First-principles data

Task: estimate the r2SCAN on HSE06 geometries result for a Nb_Ga center in gallium nitride (charge 0, spin 1, about C3v symmetry, nucleus: Ga with 4 N at 1.93 to 1.95 Å, 3.24 Å from the atom with the most spin, mean of 6 alike) (remark: the isotropic part lacks core polarization; in a test radical the isotropic part was over 25% off the all-electron value).
Answer: Fermi contact term for ⁶⁹Ga 63.0 MHz and ⁶⁹Ga anisotropic hyperfine parameter b (A∥ = a + 2b) 1.83 MHz